First-principles data

Q: What does r2SCAN+rVV10 give for Mn<sub>B</sub> in hexagonal BN?
A: The net atomic charge of Mn from Bader analysis, defect charge state +1 is 1.62 e, the net atomic charge of Mn from Bader analysis, defect charge state 0 is 1.49 e, the net atomic charge of Mn from Bader analysis, defect charge state -1 is 1.30 e and the net atomic charge of Mn from Bader analysis, defect charge state -2 is 1.18 e.

Q: What does r²SCAN give for Mn<sub>Si</sub> in beta-Si<sub>3</sub>N<sub>4</sub> in P6<sub>3</sub>/m?
A: The net atomic charge of Mn from Bader analysis, defect charge state +1 is 1.73 e, the net atomic charge of Mn from Bader analysis, defect charge state 0 is 1.69 e, the net atomic charge of Mn from Bader analysis, defect charge state -1 is 1.58 e and the net atomic charge of Mn from Bader analysis, defect charge state -2 is 1.36 e.

Task: estimate the r²SCAN result for Mn on Si's site in GeSi3 in P-4m2 (an ordered alloy, on the 2g site with 2 Si + 2 Ge neighbours at a mean 2.38 Å) (remark: may be far off, from a poor partition).
Answer: net atomic charge of Mn from Bader analysis, defect charge state +1 0.49 e, net atomic charge of Mn from Bader analysis, defect charge state 0 0.54 e and net atomic charge of Mn from Bader analysis, defect charge state -1 0.58 e

Q: What does r²SCAN give for interstitial Mn in rutile TiO2 in P42/mnm (remark: this charge state isn't settled)?
A: The net atomic charge of Mn from Bader analysis, defect charge state +3 is 1.77 e.

Task: estimate the r²SCAN result for Mn<sub>Zr</sub> in monoclinic ZrO<sub>2</sub>.
Answer: net atomic charge of Mn from Bader analysis, defect charge state +2 2.07 e, net atomic charge of Mn from Bader analysis, defect charge state +1 2.03 e, net atomic charge of Mn from Bader analysis, defect charge state 0 2.00 e, net atomic charge of Mn from Bader analysis, defect charge state -1 1.84 e and net atomic charge of Mn from Bader analysis, defect charge state -2 1.55 e

Q: What does r2SCAN+rVV10 give for interstitial Mn in zinc-blende InAs in F-43m?
A: The net atomic charge of Mn from Bader analysis, defect charge state +2 is 0.93 e.

Task: estimate the r2SCAN+rVV10 result for a top Mn atom (originally bonded to 5 Cl) carrying 2 py (py = pyridine) on (10-14) surface of MnCl<sub>2</sub> (surface area of 1.58 nm² per cell) (remark: a state may be metastable).
Answer: Mn Bader charge 1.45 e, total net charge on the ligands (Bader) 0.14 e, Mn atom outward displacement 0.75 Å, minimum Mn-surface bond length 2.52 Å and remaining back-bond count of the Mn atom to the surface 3

Q: What does r²SCAN give for interstitial Mn in diamond-cubic Ge in Fd-3m?
A: The net atomic charge of Mn from Bader analysis, defect charge state +2 is 0.88 e, the net atomic charge of Mn from Bader analysis, defect charge state +1 is 0.69 e and the net atomic charge of Mn from Bader analysis, defect charge state 0 is 0.58 e.